Formula	Space group	Theory	p-type pinning level above the G0W0 valence band edge [eV]	n-type pinning energy below the G0W0 conduction band minimum [eV]
CaNb2O4	Pbcm	r²SCAN for the defects, against the other code's G0W0 band edges	-0.92	0.09
ordered Mg0.125Zn0.875O	P3m1	r²SCAN for the defects, against the other code's G0W0 band edges	0.64	-1.70
cristobalite-type boron phosphate	-	r²SCAN for the defects, against the other code's G0W0 band edges	2.62	2.80